When ZnMgCa4O6 (No. 12) is calculated with r2SCAN, the average bond length from Zn to its 6 closest atoms is 2.231 Å and the average bond length from Mg to its 6 closest atoms is 2.207 Å. We ran HSE06 on Hg2ZnMgO4 (No. 2) and found that its average bond length from Zn to its 6 closest atoms is 2.172 Å.